{"formula": "Sc8IrPd2", "sg": "C2/m, #12", "xc": "r²SCAN", "perceptual lightness L*": 75, "a*": -1, "CIELAB yellow-blue coordinate b*": 8, "chroma (C*_ab)": 8}
{"formula": "Sr3Si5", "sg": "P-62m, #189", "xc": "r²SCAN", "perceptual lightness L*": 70, "a*": -1, "CIELAB yellow-blue coordinate b*": -6, "chroma (C*_ab)": 6}
{"formula": "PbAlTeO6", "sg": "P-31c, #163", "xc": "r²SCAN", "perceptual lightness L*": 46, "a*": -3, "CIELAB yellow-blue coordinate b*": -11, "chroma (C*_ab)": 11}
{"formula": "Sc4AuC2S", "sg": "P-6m2, #187", "xc": "r²SCAN", "perceptual lightness L*": 75, "a*": -3, "CIELAB yellow-blue coordinate b*": 1, "chroma (C*_ab)": 3}
{"formula": "TiNbRu", "sg": "Cmcm", "xc": "r²SCAN", "perceptual lightness L*": 83, "a*": -1, "CIELAB yellow-blue coordinate b*": 1, "chroma (C*_ab)": 1}
{"formula": "LaAgSn2", "sg": "Cmcm, #63", "xc": "r²SCAN", "perceptual lightness L*": 79, "a*": -2, "CIELAB yellow-blue coordinate b*": 0.00, "chroma (C*_ab)": 2}
{"formula": "NiSi2", "sg": "Fm-3m", "xc": "r²SCAN", "perceptual lightness L*": 73, "a*": -1, "CIELAB yellow-blue coordinate b*": -7, "chroma (C*_ab)": 7}
{"formula": "PbLa3I3", "sg": "I4_132, #214", "xc": "r²SCAN+rVV10", "perceptual lightness L*": 58, "a*": -3, "CIELAB yellow-blue coordinate b*": 3, "chroma (C*_ab)": 5}
{"formula": "Sr2Cu3SnGe4", "sg": "P-4m2", "xc": "r²SCAN", "perceptual lightness L*": 76, "a*": 2, "CIELAB yellow-blue coordinate b*": -1, "chroma (C*_ab)": 2}
{"formula": "Ca2PtGa3", "sg": "Cm, #8", "xc": "r²SCAN", "perceptual lightness L*": 78, "a*": -1, "CIELAB yellow-blue coordinate b*": 0.00, "chroma (C*_ab)": 1}
{"formula": "B2 TiCu", "sg": "Pm-3m, #221", "xc": "r²SCAN", "perceptual lightness L*": 74, "a*": -3, "CIELAB yellow-blue coordinate b*": 6, "chroma (C*_ab)": 7}
{"formula": "La3ScIn12", "sg": "P4/mmm, #123", "xc": "r²SCAN", "perceptual lightness L*": 88, "a*": -1, "CIELAB yellow-blue coordinate b*": 4, "chroma (C*_ab)": 5}